Fe-Pt-Ni compound Fe2PtNi2 (space group Cm), +1.5% biaxial strain in the (001) plane
functional: DFT (PBEsol)
longest distance from Ni to its first shell of neighbours: 2.659 Å
strain normal to the (001) plane: -1.813 %

zirconium nickel silicide (ZrNiSi2) (space group Pmn2_1), -1.5% biaxial strain in the (010) plane
functional: DFT (PBEsol)
longest distance from Ni to its first shell of neighbours: 2.591 Å
strain normal to the (010) plane: 1.667 %